Crystal & Space group & System & Theory & Magnetic moment per atom [μB/atom] \\
\hline
Mn5CuGe2 & Amm2 & under uniaxial strain of -1% in the [010] direction & DFT (PBEsol) & 1.04 \\
V2PSe2 & R-3m & lattice parameters set to Ti2PSe2 values & rev-vdW-DF2 & 0.08 \\
Ca2FeCuO4 & Cmmm & - & r2SCAN meta-GGA & 0.40 \\
Co2O & Pnnm & lattice parameters set to Co2N values & HSE12 & 1.37 \\